Relaxed structures from a DFT study of C on As's site at the As core of the Frank partial of vacancy type in GaAs (F-43m)

They can include metastable forms and reference structures, such as a clean host or a free molecule. Learned potentials proposed many of the starting structures, and made any amorphous part.

The defect in the dipole's cell (As307CGa308, charge +1), relaxed in r2SCAN:
616
Lattice="21.3215 -21.2769 -1.8854 20.0624 21.2769 1.9412 0 0 16.0337" pbc="T T T"
Ga 26.293 -11.047 0.029
As 26.292 -8.588 0.034
Ga 28.54 -7.626 0.005
As 33.076 -7.457 0.033
Ga 7.859 -6.638 0.043
As 28.511 -5.216 0.023
Ga 24.009 -4.545 0.042
As 7.911 -4.169 0.031
Ga 30.559 -3.898 0.034
As 35.283 -3.736 0.05
Ga 10.274 -3.613 -0.033
Ga 3.344 -2.963 0.03
As 24.106 -2.111 0.037
Ga 29.546 -1.706 0.036
Ga 26.371 -1.224 0.021
As 3.494 -0.476 0.042
As 37.712 -0.355 0.049
As 19.108 -18.343 0.092
Ga 21.496 -17.58 0.094
As 21.588 -15.117 0.074
Ga 23.948 -14.341 0.061
Ga 16.948 -14.102 0.078
As 23.973 -11.877 0.052
As 17.001 -11.634 0.072
Ga 19.349 -10.947 0.067
Ga 12.429 -10.401 0.078
As 19.377 -8.495 0.065
As 12.443 -7.944 0.09
Ga 21.702 -7.755 0.054
Ga 14.814 -7.385 0.06
Ga 35.281 -6.263 0.051
As 21.707 -5.309 0.054
As 14.843 -4.951 0.061
Ga 17.189 -4.315 0.068
Ga 37.642 -2.852 0.055
As 17.241 -1.893 0.089
Ga 19.561 -1.164 0.067
Ga 12.701 -0.588 0.088
Ga 14.937 2.181 0.24
As 12.589 1.741 0.851
Ga 9.497 7.555 1.782
As 7.373 6.182 1.94
As 9.553 10.022 1.874
Ga 11.713 11.328 1.914
Ga 27.473 -14.294 2.033
As 27.482 -11.791 2.04
Ga 29.699 -10.636 2.006
As 29.763 -8.17 2.031
Ga 25.151 -7.774 2.04
Ga 31.897 -6.806 2.043
As 25.148 -5.322 2.044
Ga 27.408 -4.399 2.026
As 31.891 -4.283 2.041
As 4.501 -3.836 2.031
Ga 6.889 -3.164 2.033
Ga 34.061 -2.939 2.048
As 27.73 -1.968 2.03
Ga 23 -1.245 2.045
As 7.172 -0.651 2.023
As 34.069 -0.308 2.041
Ga 4.811 0.317 2.02
Ga 31.879 0.989 2.029
As 22.988 1.181 2.042
Ga 25.296 1.953 2.029
As 4.973 2.817 2.01
As 32.157 3.475 2.02
Ga 7.38 3.609 2.014
Ga 34.543 4.03 2.024
As 25.301 4.361 2.019
As 18.522 4.538 2.042
Ga 27.647 4.928 2.017
Ga 20.811 5.306 2.022
As 34.652 6.519 2.013
As 27.718 7.363 2.002
C 14.069 7.635 1.953
As 20.824 7.743 1.991
Ga 30.1 7.866 2.006
Ga 15.933 8.405 1.957
Ga 23.14 8.481 1.993
As 30.121 10.324 1.998
As 16.262 10.906 1.95
As 23.178 10.923 1.98
Ga 25.518 11.605 1.986
Ga 18.556 11.808 1.963
As 25.556 14.052 1.977
As 18.615 14.282 1.955
Ga 20.954 15.084 1.965
As 21.035 17.55 1.958
As 22.683 -18.407 2.103
Ga 17.94 -17.492 2.095
As 25.128 -15.149 2.069
As 18.064 -15.011 2.082
Ga 20.428 -14.279 2.08
As 20.48 -11.814 2.071
As 13.545 -11.334 2.072
Ga 22.818 -11.049 2.058
Ga 15.9 -10.715 2.075
As 22.84 -8.59 2.056
As 15.92 -8.262 2.075
As 8.955 -7.563 2.054
Ga 18.269 -7.617 2.07
Ga 11.306 -6.958 2.064
As 18.29 -5.177 2.073
As 11.322 -4.474 2.069
Ga 20.609 -4.451 2.061
Ga 13.732 -4.106 2.067
As 20.69 -2.015 2.061
As 13.702 -1.711 2.072
Ga 16.076 -1.054 2.079
Ga 38.953 0.453 2.052
As 16.252 1.34 2.088
Ga 18.521 2.112 2.058
Ga 14.055 5.636 2.09
As 11.65 4.796 2.534
As 12.737 1.514 3.372
As 10.923 6.91 3.631
Ga 13.094 8.207 3.599
As 17.351 7.787 3.924
As 12.937 10.651 3.892
Ga 15.138 11.766 3.926
As 15.154 14.243 3.939
As 17.504 17.595 3.947
As 19.97 20.875 3.948
Ga 26.282 -11.047 4.045
As 26.284 -8.586 4.049
As 12.445 -7.933 4.045
Ga 28.516 -7.593 4.026
As 33.093 -7.511 4.029
As 28.498 -5.194 4.039
Ga 30.558 -3.896 4.044
As 35.283 -3.746 4.048
Ga 3.351 -2.958 4.027
Ga 29.545 -1.705 4.021
Ga 26.374 -1.23 4.047
As 3.502 -0.475 4
Ga 1.163 0.397 3.996
As 30.536 0.493 4.038
Ga 35.362 0.512 4.037
As 26.402 1.15 4.042
Ga 21.858 2.023 4.047
Ga 15.019 2.184 3.99
As 8.571 2.625 4.038
As 35.618 3.046 4.033
Ga 3.754 3.651 3.995
As 28.736 4.118 4.04
As 21.909 4.456 4.032
Ga 31.126 4.478 4.037
As 15.139 4.586 4.025
Ga 24.216 5.194 4.037
As 31.208 6.939 4.016
Ga 33.575 7.481 4.02
As 24.26 7.624 3.996
Ga 26.602 8.278 3.984
Ga 19.661 8.581 3.967
As 26.636 10.712 3.984
As 19.731 11.027 3.971
Ga 29.012 11.253 3.999
Ga 22.058 11.792 3.979
As 22.111 14.248 3.971
Ga 24.464 14.968 3.981
Ga 17.467 15.125 3.952
Ga 19.871 18.398 3.956
As 19.11 -18.344 4.103
Ga 21.498 -17.584 4.108
As 21.587 -15.119 4.087
Ga 23.946 -14.345 4.077
Ga 16.947 -14.107 4.085
As 23.966 -11.88 4.065
As 17.001 -11.639 4.077
Ga 19.35 -10.949 4.076
Ga 12.435 -10.389 4.06
As 19.379 -8.496 4.073
Ga 21.705 -7.757 4.062
Ga 14.812 -7.366 4.085
Ga 7.852 -6.633 4.058
Ga 35.281 -6.278 4.051
As 21.71 -5.311 4.063
As 14.835 -4.928 4.093
Ga 24.014 -4.548 4.05
Ga 17.186 -4.312 4.078
As 7.897 -4.161 4.062
Ga 37.641 -2.855 4.061
As 24.108 -2.114 4.052
As 17.241 -1.89 4.064
Ga 19.56 -1.158 4.053
Ga 12.704 -0.77 4.129
As 37.71 -0.356 4.053
Ga 8.252 0.123 4.144
As 19.558 1.271 4.087
Ga 17.417 5.366 4.056
Ga 10.265 -3.636 4.174
Ga 11.046 3.134 4.224
As 10.352 -1.218 4.811
Ga 28.616 1.827 4.798
Ga 9.613 7.318 5.75
As 9.61 9.861 5.829
As 7.382 6.151 5.892
As 13.973 7.558 5.851
Ga 11.717 11.246 5.891
Ga 27.518 -14.315 6.042
As 27.499 -11.809 6.036
Ga 29.728 -10.68 5.951
As 29.778 -8.202 6.002
Ga 31.905 -6.822 6.027
Ga 27.407 -4.393 6.047
As 31.897 -4.295 6.043
As 4.468 -3.847 6.04
As 27.75 -1.965 6.047
As 34.128 -0.342 6.049
Ga 4.667 0.341 6.029
Ga 31.937 0.868 6.04
As 22.943 1.17 6.048
Ga 25.223 1.914 6.035
As 4.961 2.823 5.998
As 32.155 3.411 6.029
Ga 7.387 3.606 6.008
Ga 34.529 4.02 6.035
As 25.339 4.343 6.024
Ga 27.671 5.062 6.021
Ga 20.802 5.301 6.036
As 34.649 6.511 6.027
As 27.704 7.46 6.009
As 20.818 7.741 5.974
Ga 30.103 7.885 6.014
Ga 16.241 8.499 5.964
Ga 23.138 8.482 5.99
As 30.128 10.34 6.006
As 23.178 10.923 5.985
As 16.279 10.971 5.951
Ga 25.523 11.586 5.993
Ga 18.58 11.839 5.971
As 25.556 14.039 5.988
As 18.625 14.304 5.962
Ga 20.965 15.095 5.971
As 21.041 17.558 5.961
As 22.698 -18.405 6.115
Ga 17.938 -17.491 6.103
As 25.154 -15.149 6.075
As 18.063 -15.01 6.092
Ga 20.426 -14.278 6.09
As 20.479 -11.812 6.081
As 13.534 -11.313 6.078
Ga 22.817 -11.047 6.07
Ga 15.898 -10.728 6.081
As 22.84 -8.588 6.068
As 15.921 -8.281 6.078
Ga 25.15 -7.77 6.054
As 8.969 -7.57 6.06
Ga 18.267 -7.622 6.077
Ga 11.355 -7.087 6.077
As 25.149 -5.319 6.057
As 18.286 -5.184 6.079
As 11.408 -4.658 6.082
Ga 20.604 -4.456 6.066
Ga 13.743 -4 6.098
Ga 6.834 -3.161 6.062
Ga 34.077 -2.96 6.053
As 20.661 -2.022 6.066
As 13.854 -1.555 6.135
Ga 22.975 -1.256 6.052
Ga 16.196 -0.997 6.075
As 6.927 -0.631 6.079
Ga 38.961 0.451 6.059
As 16.035 1.414 6.105
Ga 18.38 2.119 6.074
As 18.505 4.541 6.067
Ga 13.911 5.113 6.051
As 12.11 3.478 6.367
As 10.381 -1.184 7.34
Ga 28.615 1.828 7.272
As 10.716 6.866 7.841
Ga 12.844 8.195 7.898
As 12.886 10.661 7.933
Ga 15.123 11.753 7.949
Ga 26.299 -11.049 8.047
Ga 28.546 -7.63 8.023
As 28.514 -5.22 8.041
As 7.912 -4.167 8.047
Ga 10.275 -3.613 7.983
Ga 3.353 -2.954 8.046
Ga 26.37 -1.224 8.038
Ga 8.333 0.21 7.962
Ga 1.163 0.399 8.035
As 30.533 0.491 8.038
As 26.4 1.156 8.031
As 19.562 1.265 8.048
As 8.59 2.823 8.042
As 35.618 3.043 8.04
Ga 3.778 3.652 8.004
As 28.734 4.124 8.009
As 21.919 4.456 8.035
Ga 31.125 4.48 8.017
Ga 24.223 5.195 8.01
As 31.206 6.941 8.018
Ga 33.57 7.495 8.025
As 24.252 7.626 8.002
As 17.439 7.786 7.977
Ga 26.597 8.276 8.026
Ga 19.732 8.587 7.986
As 26.632 10.709 8.009
As 19.745 11.033 7.978
Ga 29.006 11.251 8.009
Ga 22.068 11.795 7.987
As 15.146 14.239 7.95
As 22.108 14.249 7.979
Ga 24.456 14.961 7.986
Ga 17.465 15.127 7.961
As 17.505 17.599 7.955
Ga 19.879 18.403 7.964
As 19.995 20.881 7.956
As 19.11 -18.343 8.109
Ga 21.499 -17.58 8.111
As 21.595 -15.116 8.092
Ga 23.959 -14.342 8.08
Ga 16.948 -14.102 8.095
As 23.978 -11.878 8.07
As 17.001 -11.634 8.089
Ga 19.349 -10.947 8.084
Ga 12.428 -10.4 8.095
As 26.297 -8.591 8.052
As 19.377 -8.494 8.083
As 12.442 -7.943 8.106
Ga 21.702 -7.755 8.071
As 33.08 -7.471 8.051
Ga 14.813 -7.384 8.077
Ga 7.861 -6.636 8.059
Ga 35.282 -6.27 8.069
As 21.706 -5.309 8.071
As 14.843 -4.95 8.077
Ga 24.008 -4.545 8.059
Ga 17.188 -4.309 8.082
Ga 30.567 -3.909 8.052
As 35.284 -3.742 8.067
Ga 37.642 -2.853 8.072
As 24.105 -2.111 8.054
As 17.237 -1.885 8.097
Ga 29.555 -1.714 8.053
Ga 19.559 -1.165 8.082
Ga 12.7 -0.59 8.106
As 3.499 -0.469 8.058
As 37.712 -0.356 8.066
Ga 35.363 0.509 8.062
Ga 21.86 2.022 8.051
As 15.11 4.545 8.106
Ga 17.39 5.358 8.076
Ga 14.954 2.139 8.222
Ga 10.726 4.36 8.155
As 12.602 1.743 8.873
Ga 9.492 7.565 9.811
As 14.086 7.671 9.947
As 9.54 10.022 9.893
Ga 11.696 11.311 9.933
Ga 29.702 -10.64 10.04
Ga 27.409 -4.399 10.041
As 4.503 -3.833 10.049
Ga 6.892 -3.163 10.05
As 27.731 -1.968 10.043
As 7.173 -0.651 10.039
Ga 4.814 0.319 10.037
Ga 31.879 0.988 10.045
Ga 25.294 1.955 10.045
As 4.976 2.819 10.028
As 32.157 3.474 10.037
Ga 7.385 3.607 10.036
Ga 34.542 4.03 10.04
As 25.3 4.363 10.035
Ga 27.646 4.929 10.033
Ga 20.824 5.31 10.039
As 7.377 6.182 9.959
As 34.651 6.519 10.03
As 27.711 7.364 10.019
As 20.837 7.747 10.007
Ga 30.095 7.867 10.023
Ga 23.152 8.483 10.01
Ga 16.336 8.586 9.978
As 30.119 10.325 10.015
As 23.182 10.926 9.997
As 16.309 11.027 9.967
Ga 25.521 11.608 10.003
Ga 18.613 11.867 9.98
As 25.559 14.055 9.993
As 18.637 14.323 9.971
Ga 20.975 15.106 9.982
As 21.044 17.566 9.975
As 22.686 -18.406 10.121
Ga 17.941 -17.492 10.111
As 25.14 -15.148 10.091
As 18.066 -15.011 10.098
Ga 20.43 -14.279 10.095
Ga 27.49 -14.295 10.066
As 20.481 -11.813 10.087
As 27.486 -11.793 10.063
As 13.545 -11.333 10.088
Ga 22.82 -11.049 10.075
Ga 15.9 -10.714 10.092
As 22.841 -8.59 10.072
As 15.92 -8.261 10.092
As 29.766 -8.176 10.053
Ga 25.152 -7.774 10.056
As 8.954 -7.563 10.071
Ga 18.267 -7.612 10.086
Ga 11.305 -6.958 10.081
Ga 31.908 -6.826 10.073
As 25.149 -5.323 10.06
As 18.288 -5.171 10.089
As 11.322 -4.474 10.086
Ga 20.607 -4.45 10.077
As 31.897 -4.301 10.061
Ga 13.731 -4.106 10.083
Ga 34.062 -2.946 10.066
As 20.687 -2.014 10.077
As 13.704 -1.711 10.089
Ga 22.997 -1.244 10.061
Ga 16.08 -1.057 10.097
As 34.068 -0.312 10.058
Ga 38.953 0.453 10.069
As 22.985 1.183 10.058
As 16.25 1.338 10.107
Ga 18.522 2.101 10.076
As 18.537 4.529 10.058
Ga 13.996 5.276 10.136
As 11.574 4.751 10.554
As 12.747 1.51 11.398
As 10.867 6.878 11.694
Ga 28.516 -7.593 12.044
Ga 3.351 -2.958 12.045
Ga 29.545 -1.704 12.033
As 3.503 -0.475 12.017
Ga 1.165 0.397 12.014
Ga 15.037 2.136 12.047
As 35.619 3.046 12.048
Ga 3.758 3.651 12.016
As 31.207 6.939 12.032
Ga 33.574 7.481 12.036
As 24.253 7.627 12.023
As 17.433 7.786 12.004
Ga 12.915 8.272 11.974
Ga 26.597 8.279 12.005
Ga 19.728 8.59 12.016
As 12.905 10.707 11.951
As 26.635 10.713 12.002
As 19.744 11.037 11.993
Ga 29.011 11.254 12.016
Ga 15.144 11.768 11.978
Ga 22.069 11.799 11.999
As 15.152 14.245 11.963
As 22.117 14.255 11.989
Ga 24.469 14.971 11.999
Ga 17.469 15.129 11.975
As 17.504 17.598 11.966
Ga 19.873 18.4 11.974
As 19.971 20.878 11.966
As 19.11 -18.344 12.119
Ga 21.498 -17.584 12.124
As 21.587 -15.119 12.103
Ga 23.946 -14.346 12.093
Ga 16.947 -14.106 12.1
As 23.966 -11.88 12.082
As 17.001 -11.639 12.093
Ga 26.282 -11.046 12.065
Ga 19.349 -10.948 12.09
Ga 12.435 -10.389 12.077
As 26.283 -8.586 12.065
As 19.378 -8.495 12.087
As 12.445 -7.933 12.062
Ga 21.704 -7.756 12.077
As 33.095 -7.513 12.078
Ga 14.812 -7.365 12.102
Ga 7.852 -6.633 12.076
Ga 35.281 -6.278 12.081
As 21.71 -5.31 12.079
As 28.498 -5.193 12.055
As 14.835 -4.927 12.11
Ga 24.013 -4.547 12.065
Ga 17.185 -4.307 12.097
As 7.896 -4.161 12.08
Ga 30.558 -3.895 12.056
As 35.283 -3.746 12.069
Ga 37.641 -2.855 12.081
As 24.107 -2.113 12.067
As 17.239 -1.884 12.089
Ga 19.56 -1.159 12.072
Ga 26.373 -1.229 12.06
Ga 12.704 -0.776 12.147
As 37.711 -0.356 12.071
As 30.536 0.494 12.054
Ga 35.363 0.513 12.053
As 26.401 1.151 12.057
As 19.557 1.27 12.108
Ga 21.857 2.024 12.065
As 8.559 2.614 12.067
As 28.735 4.119 12.057
As 15.166 4.533 12.104
As 21.913 4.458 12.052
Ga 31.125 4.479 12.053
Ga 24.22 5.196 12.055
Ga 17.434 5.356 12.06
Ga 10.265 -3.638 12.193
Ga 8.245 0.114 12.165
Ga 11.031 3.097 12.272
As 10.351 -1.22 12.83
Ga 28.616 1.828 12.813
As 7.389 6.148 13.938
Ga 9.624 7.311 13.852
As 9.614 9.857 13.862
Ga 29.726 -10.677 13.98
As 29.775 -8.197 14.021
Ga 4.665 0.338 14.049
As 4.96 2.82 14.02
As 32.154 3.412 14.045
Ga 7.387 3.601 14.044
As 25.34 4.343 14.042
Ga 27.671 5.063 14.039
As 34.649 6.511 14.042
As 27.704 7.461 14.027
As 20.815 7.741 14.038
Ga 30.103 7.885 14.03
Ga 16.246 8.5 14.007
Ga 23.136 8.483 14.027
As 30.128 10.34 14.023
As 23.178 10.923 14.008
As 16.279 10.972 13.991
Ga 11.719 11.242 13.984
Ga 25.523 11.586 14.013
Ga 18.58 11.84 13.993
As 25.555 14.039 14.007
As 18.625 14.304 13.982
Ga 20.965 15.095 13.989
As 21.042 17.558 13.979
As 22.695 -18.406 14.132
Ga 17.938 -17.491 14.119
As 25.145 -15.15 14.094
As 18.062 -15.01 14.108
Ga 20.424 -14.277 14.104
Ga 27.506 -14.316 14.069
As 20.478 -11.812 14.096
As 27.496 -11.809 14.056
As 13.535 -11.313 14.095
Ga 22.815 -11.046 14.085
Ga 15.899 -10.728 14.097
As 22.839 -8.587 14.083
As 15.921 -8.281 14.094
Ga 25.148 -7.768 14.069
As 8.969 -7.57 14.078
Ga 18.267 -7.622 14.094
Ga 11.355 -7.088 14.094
Ga 31.896 -6.801 14.055
As 25.148 -5.318 14.072
As 18.286 -5.184 14.096
As 11.408 -4.66 14.1
Ga 20.604 -4.457 14.083
Ga 27.406 -4.391 14.061
As 31.891 -4.277 14.061
Ga 13.743 -4.002 14.116
As 4.464 -3.851 14.058
Ga 6.831 -3.165 14.081
Ga 34.076 -2.953 14.071
As 20.661 -2.023 14.084
As 27.749 -1.964 14.06
Ga 22.976 -1.257 14.069
Ga 16.198 -0.999 14.111
As 6.924 -0.636 14.102
As 34.129 -0.338 14.065
Ga 38.962 0.451 14.076
Ga 31.937 0.869 14.056
As 22.944 1.169 14.065
Ga 25.224 1.913 14.051
Ga 18.382 2.119 14.097
Ga 34.529 4.021 14.051
As 18.51 4.54 14.082
Ga 13.91 5.107 14.099
Ga 20.806 5.3 14.056
As 13.979 7.558 14.062
As 13.854 -1.558 14.154
As 16.04 1.41 14.167
As 12.094 3.49 14.405
Ga 28.616 1.829 15.287
As 10.38 -1.185 15.359
As 10.813 6.884 15.903
Ga 8.332 0.212 15.982
As 26.402 1.155 16.047
Ga 3.773 3.651 16.022
As 28.735 4.125 16.026
Ga 31.126 4.48 16.034
Ga 24.222 5.193 16.029
As 31.208 6.941 16.034
Ga 33.572 7.495 16.041
As 24.258 7.623 16.028
Ga 26.6 8.275 16.047
Ga 19.666 8.581 16.037
As 12.924 10.6 15.993
As 26.633 10.708 16.028
As 19.732 11.025 16
Ga 29.006 11.251 16.026
Ga 15.117 11.751 16.002
Ga 22.057 11.788 16.008
As 15.149 14.237 15.974
As 22.102 14.242 15.997
Ga 24.451 14.957 16.004
Ga 17.463 15.123 15.984
As 17.506 17.596 15.974
Ga 19.877 18.4 15.983
As 19.995 20.879 15.973
Ga 1.161 0.398 16.052
As 30.533 0.494 16.055
Ga 35.364 0.512 16.078
As 19.565 1.265 16.069
Ga 21.863 2.021 16.069
As 8.6 2.821 16.067
As 35.618 3.044 16.056
As 21.918 4.453 16.056
Ga 17.383 5.367 16.078
As 17.357 7.79 16.059
Ga 10.734 4.395 16.214
As 15.096 4.592 16.165
Ga 13.077 8.114 16.298
